Q: What does optB88-vdW give for trigonal WSiGe (P3_212)?
A: The mixing enthalpy with respect to P6222 WSi2 and P6222 WGe2 is 39.59 meV atom⁻¹.